Calculated properties

With r2SCAN+rVV10, we obtain for tetragonal Cd4SeS3 [P-4m2] a shear modulus G of 16 GPa and a tensile modulus of 43 GPa.
With r²SCAN, we obtain for Ba3Pd2S [Cmmm] a shear modulus G of 17 GPa and a tensile modulus of 45 GPa.
With r2SCAN+rVV10, we obtain for monoclinic Cu2HgGeTeS3 [Cm] a shear modulus G of 25 GPa and a tensile modulus of 68 GPa.
With r²SCAN, we obtain for pyrite-type MgTe2 [Pa-3] a shear modulus G of 25 GPa and a tensile modulus of 63 GPa.
Calculations on hexagonal TaWC2 [P63/mmc] with r²SCAN yield a shear modulus G of 171 GPa and a tensile modulus of 444 GPa.
With r²SCAN, we obtain for rhombohedral BeGaBO4 [R-3] a shear modulus G of 84 GPa and a tensile modulus of 219 GPa.
Calculations on cubic magnesium molybdate (MgMoO4) [F-43m] with r²SCAN yield a shear modulus G of 11 GPa and a tensile modulus of 31 GPa.
With r2SCAN+D4, we obtain for AlSi2S [P-3m1] a shear modulus G of 30 GPa and a tensile modulus of 74 GPa.